According to r²SCAN+rVV10, amorphous Si54Mg30B16 oxynitride with 44% N (remark: a learned potential made the glass) has an average distance between bonded atoms of 1.793 Å and a formation energy per atom (E$_{form}$) of -2.04 eV/atom.
At the r²SCAN+rVV10 level, amorphous (SiO$_2$)$_{0.639}$(Na$_2$O)$_{0.19}$(B$_2$O$_3$)$_{0.17}$ (remark: a learned potential made the glass) shows an average distance between bonded atoms of 1.865 Å and a formation energy per atom (E$_{form}$) of -2.72 eV/atom.
At the r²SCAN+rVV10 level, amorphous Ba$_{0.39}$Al$_{0.33}$Si$_{0.18}$B$_{0.1}$O$_{0.787}$N$_{0.405}$ (remark: a learned potential made the glass) shows an average distance between bonded atoms of 2.327 Å and a formation energy per atom (E$_{form}$) of -2.45 eV/atom.
At the r²SCAN+rVV10 level, amorphous Si53K24B23 oxide (remark: a learned potential made the glass) shows an average distance between bonded atoms of 2.036 Å and a formation energy per atom (E$_{form}$) of -2.76 eV/atom.